[rev-vdW-DF2] tetragonal MnFeSe₂ in P4̄m2, No. 115: formation energy = -0.29 eV per atom
[PBEsol] orthorhombic SrCaMgPAs in Cmc2₁, No. 36, (100) plane strained biaxially by +1.2%: strain energy per atom = 1.748 meV atom⁻¹, average in-plane normal stress (+ tensile, − compressive) = 0.964 GPa
[r²SCAN] orthorhombic MgSnS₂ in Pmmm, No. 47: lattice parameter a = 3.827 Å, b-axis length = 5.614 Å, cell parameter along the c axis = 11.89 Å, ρ_calc = 4.039 g/cm³, mean nearest-neighbour distance = 2.680 Å
[r²SCAN] orthorhombic MgPtSi in Pnma, No. 62: formation energy = -0.78 eV per atom
[DD-r²SCANH] triclinic C₂₆H₂₆S₂ in P1̄, No. 2, under 1 GPa pressure: calculated minimum direct energy gap = 3.915 eV
[PBEsol] monoclinic ScMnBr₅ in C2/c, No. 15 (remark: doubtful): highest spin magnetic moment among all atomic sites = 4.298 μB
[SevenNet-0 (machine-learned potential)] tetragonal Cu₂ScAlSe₄ in I4̄2m, No. 121: volume per atom = 23.7 Å³/atom
[PBEsol] orthorhombic HfPd₆Al in Amm2, No. 38: formation energy = -0.78 eV per atom
[PBEsol] tetragonal Nb₅V₂ in I4/mmm, No. 139, (001) plane strained biaxially by -3.6% (remark: doubtful: the average over energy may be far from the value at the Fermi level itself, and can even change the other way): electronic DOS in a window of about ±0.2 eV centered on the Fermi energy = 1.435 states/eV per atom
[LDA] cubic Cr₄AgCdSe₈ in F4̄3m, No. 216: electronic DOS in a window of about ±0.4 eV centered on the Fermi energy = 0.335 states/eV per atom, spin polarization near the Fermi level = 74.83 %, highest spin magnetic moment among all atomic sites = 2.751 μB
[r²SCAN] Ti3CrCN in Amm2, spins parallel: magnetization M = 0.14 Bohr magnetons per atom
[PBEsol] orthorhombic SrIrIn₂ in Cmcm, No. 63: volume per atom = 23.5 Å³/atom
[r²SCAN] Pb5SnS6 in P2/m, at 4.5 GPa: distance from S to its farthest first-shell neighbor = 2.940 Å, volume change = -6.544 %
[r²SCAN] hexagonal TiPdS₂ in P6̄m2, No. 187: calculated bandgap = 0.00 eV
[PBEsol] tetragonal Ra₂SH₂ in I4/mmm, No. 139: hole effective mass (harmonic mean over directions) = 0.575 m₀, modulus of rigidity (Hill average) = 16.50 GPa, Hill-averaged Young's modulus = 43.24 GPa, C11 = 75.72 GPa, C12 = 14.16 GPa
[PBEsol] cubic ReSTe in F4̄3m, No. 216: longitudinal acoustic velocity (polycrystalline average) = 3.963 km/s, speed of sound (shear waves, polycrystal) = 2.259 km/s, θD from the mean sound velocity = 270.9 K
[revM11] Rb2In2As2O in C2/m: calculated minimum direct energy gap = 5.569 eV, median of the energy distribution of optical transitions = 9.107 eV
[rev-vdW-DF2] hexagonal GST-147 in P3̄m1, No. 164: volume per atom = 31.6 Å³/atom
[r²SCAN] Mg4PdCu3 in P4/mmm: volume per atom = 15.3 Å³/atom
[r²SCAN] monoclinic ZrSnPtTe₆ in Cm, No. 8, lattice parameters set to TiSnPtTe₆ values: calculated bandgap = 0.22 eV
[PBEsol] tetragonal Ti₈MoWIr₆ in I4/mmm, No. 139: volume per atom = 14.8 Å³/atom
[r²SCAN-L] monoclinic NbAu₆Ag in C2/m, No. 12, -3.6% uniaxial deformation along [001]: electronic DOS in a window of about ±0.2 eV centered on the Fermi energy = 0.473 states/eV per atom
[HSE06] cubic Hf₆InBi in Pm3̄, No. 200, lattice parameters set to Ti₆InBi values: electronic DOS in a window of about ±0.2 eV centered on the Fermi energy = 0.725 states/eV per atom
[PBEsol] tetragonal FeRh₄AuGa₂ in P4/mmm, No. 123, +3% biaxial strain in (001), no Poisson relaxation: mean nearest-neighbour distance = 2.642 Å, shortest Au–neighbor distance in the first coordination shell = 2.768 Å, distance from Au to its farthest first-shell neighbor = 2.954 Å